Computed values

[DFT (r2SCAN)] AlCuTi2 in P4/mmm, No. 123, neutral Cu_Ti center (next to 8 Al and 4 Ti), pure-element reservoirs, 32-atom supercell (remark: doubtful: it includes the strain energy of another functional's geometry): defect formation energy = 0.7 eV